Simulation summary

| formula | space group | method | maximum local magnetic moment [μ_B] | μ<sub>0M</sub> [T] |
|---|---|---|---|---|
| K2CuPdF6 | I4/mmm | r2SCAN | 1.25 | 0.00 |